r2SCAN with HSE06's shift gives amorphous Ge24Sb37Se39 (remark: a learned potential made the glass) a refractive index at 1550 nm of 4.250.

DFT-HSE06 predicts that amorphous As27Ge7Se11.9Te54.1 (remark: a learned potential made the glass) has a calculated gap without tail states of 1.43 eV.

r2SCAN+rVV10 gives amorphous Ge29Sb18Se53 (remark: a learned potential made the glass) a density of 4.875 g/cm³, a Young's modulus of 22.6 GPa, a mean coordination of 2.80, a mean bond length of 2.529 Å and a formation energy of -0.141 eV/atom.

r2SCAN+rVV10 gives melt-quenched amorphous Sc-doped ZrO2 (12 cation % Sc) (remark: a learned potential made the glass) a density of 5.283 g/cm³, a Young's modulus of 136 GPa, a mean coordination of the cations of 6.44, a mean bond length of 2.123 Å and a formation energy of -3.67 eV/atom.